First-principles data

With DD-PBE0 on HSE06 geometries, we obtain for a substitutional Li impurity at the Zn site paired with a vacant Zn site (Li_Zn–Vac_Zn) in wurtzite ZnO (charge -2, spin 1/2, about C1 symmetry, nucleus: Zn with 4 O at 1.93 to 1.98 Å, 1.97 Å from the atom with the most spin) a ⁶⁷Zn quadrupolar coupling constant CQ of 9.75 MHz and a Voronoi spin population of the atom of 0.008 electrons.

With r²SCAN on HSE06 geometries, we obtain for a substitutional Li impurity at the Zn site (Li_Zn) in InGaZnO4 (P2/m, monoclinic) (Ga and Zn ordered in rows, charge 0, spin 1/2, about C1 symmetry, nucleus: Zn with 4 O at 1.97 to 2.03 Å, 2.03 Å from the atom with the most spin) a ⁶⁷Zn quadrupolar coupling constant CQ of 12.2 MHz and a Voronoi spin population of the atom of 0.004 electrons.